Simulation summary

Ca5Zn4In (P4/mmm) | DFT-r2SCAN | ⟨V_Bader⟩(Ca): 15.5 Å^3 | ⟨V_Bader⟩(Zn): 33.5 Å^3 | ⟨V_Bader⟩(In): 40.3 Å^3
Fe6CoSi (P4/mmm) | DFT-r2SCAN | ⟨V_Bader⟩(Fe): 11.0 Å^3 | ⟨V_Bader⟩(Co): 11.5 Å^3 | ⟨V_Bader⟩(Si): 13.5 Å^3
LaCu3Zn2 (No. 191) | DFT-r2SCAN | ⟨V_Bader⟩(La): 22.0 Å^3 | ⟨V_Bader⟩(Cu): 15.9 Å^3 | ⟨V_Bader⟩(Zn): 14.6 Å^3
La6GeSe5 (No. 12) | r2SCAN+rVV10 | ⟨V_Bader⟩(La): 23.6 Å^3 | ⟨V_Bader⟩(Ge): 35.6 Å^3 | ⟨V_Bader⟩(Se): 33.3 Å^3
Hf3Co2Rh (No. 65) | DFT-r2SCAN | ⟨V_Bader⟩(Hf): 13.9 Å^3 | ⟨V_Bader⟩(Co): 17.6 Å^3 | ⟨V_Bader⟩(Rh): 21.8 Å^3
Y2RhIr3Ge4 (No. 115) | DFT-r2SCAN | ⟨V_Bader⟩(Y): 15.1 Å^3 | ⟨V_Bader⟩(Rh): 18.8 Å^3 | ⟨V_Bader⟩(Ir): 23.1 Å^3 | ⟨V_Bader⟩(Ge): 14.7 Å^3
YTa2CrC4 (No. 63) | DFT-r2SCAN | ⟨V_Bader⟩(Y): 13.3 Å^3 | ⟨V_Bader⟩(Ta): 11.4 Å^3 | ⟨V_Bader⟩(Cr): 8.2 Å^3 | ⟨V_Bader⟩(C): 13.2 Å^3
Rb5F6 (No. 12) | DFT-r2SCAN | ⟨V_Bader⟩(Rb): 26.3 Å^3 | ⟨V_Bader⟩(F): 19.0 Å^3
YPS4 (No. 142) | DFT-r2SCAN | ⟨V_Bader⟩(Y): 15.0 Å^3 | ⟨V_Bader⟩(P): 9.8 Å^3 | ⟨V_Bader⟩(S): 28.2 Å^3
Ca3Pt3CuAs4 (Pmmm) | DFT-r2SCAN | ⟨V_Bader⟩(Ca): 13.3 Å^3 | ⟨V_Bader⟩(Pt): 25.3 Å^3 | ⟨V_Bader⟩(Cu): 13.4 Å^3 | ⟨V_Bader⟩(As): 21.7 Å^3
Rb4TlSbCl12 (No. 123) | r2SCAN+rVV10 | ⟨V_Bader⟩(Rb): 27.9 Å^3 | ⟨V_Bader⟩(Tl): 17.1 Å^3 | ⟨V_Bader⟩(Sb): 12.2 Å^3 | ⟨V_Bader⟩(Cl): 31.0 Å^3
Hf2SeS2 (No. 71) | DFT-r2SCAN | ⟨V_Bader⟩(Hf): 13.1 Å^3 | ⟨V_Bader⟩(Se): 28.4 Å^3 | ⟨V_Bader⟩(S): 24.6 Å^3
C14H9Cl2N3O3S (No. 2) | r2SCAN+rVV10 | ⟨V_Bader⟩(C): 9.7 Å^3 | ⟨V_Bader⟩(H): 5.2 Å^3 | ⟨V_Bader⟩(O): 16.5 Å^3 | ⟨V_Bader⟩(N): 11.4 Å^3 | ⟨V_Bader⟩(S): 29.4 Å^3 | ⟨V_Bader⟩(Cl): 29.4 Å^3
CsGdSe4 (P4/nbm) | r2SCAN+rVV10 | ⟨V_Bader⟩(Cs): 38.6 Å^3 | ⟨V_Bader⟩(Gd): 17.1 Å^3 | ⟨V_Bader⟩(Se): 30.0 Å^3
TaNbMoFe (No. 216) | DFT-r2SCAN | ⟨V_Bader⟩(Ta): 15.5 Å^3 | ⟨V_Bader⟩(Nb): 14.4 Å^3 | ⟨V_Bader⟩(Mo): 18.0 Å^3 | ⟨V_Bader⟩(Fe): 14.3 Å^3
Nb2RhCu (P4/mmm) | DFT-r2SCAN | ⟨V_Bader⟩(Nb): 14.3 Å^3 | ⟨V_Bader⟩(Rh): 18.4 Å^3 | ⟨V_Bader⟩(Cu): 13.6 Å^3
LaPd3Zn9 (C2/m) | DFT-r2SCAN | ⟨V_Bader⟩(La): 21.5 Å^3 | ⟨V_Bader⟩(Pd): 18.3 Å^3 | ⟨V_Bader⟩(Zn): 14.8 Å^3
RaMn2Cm2O7 (I4/mmm) | r2SCAN+U | ⟨V_Bader⟩(Ra): 23.0 Å^3 | ⟨V_Bader⟩(Mn): 7.6 Å^3 | average Bader volume of Cm: 17.2 Å^3 | ⟨V_Bader⟩(O): 12.3 Å^3
AuScO3 (No. 65) | DFT-r2SCAN | ⟨V_Bader⟩(Au): 16.8 Å^3 | ⟨V_Bader⟩(Sc): 8.7 Å^3 | ⟨V_Bader⟩(O): 12.9 Å^3
TiNbGe2Sb2 (No. 99) | DFT-r2SCAN | ⟨V_Bader⟩(Ti): 10.9 Å^3 | ⟨V_Bader⟩(Nb): 15.3 Å^3 | ⟨V_Bader⟩(Ge): 18.5 Å^3 | ⟨V_Bader⟩(Sb): 25.3 Å^3
Hf2TiCu2Zn5 (No. 127) | DFT-r2SCAN | ⟨V_Bader⟩(Hf): 15.4 Å^3 | ⟨V_Bader⟩(Ti): 12.5 Å^3 | ⟨V_Bader⟩(Cu): 14.4 Å^3 | ⟨V_Bader⟩(Zn): 16.0 Å^3
Gd2RhAu (Amm2) | DFT-r2SCAN | ⟨V_Bader⟩(Gd): 18.3 Å^3 | ⟨V_Bader⟩(Rh): 27.0 Å^3 | ⟨V_Bader⟩(Au): 28.3 Å^3
Ir3GaAl2 (No. 123) | DFT-r2SCAN | ⟨V_Bader⟩(Ir): 21.1 Å^3 | ⟨V_Bader⟩(Ga): 9.6 Å^3 | ⟨V_Bader⟩(Al): 4.2 Å^3
GaOF (Fddd) | DFT-r2SCAN | ⟨V_Bader⟩(Ga): 7.1 Å^3 | ⟨V_Bader⟩(O): 11.0 Å^3 | ⟨V_Bader⟩(F): 11.2 Å^3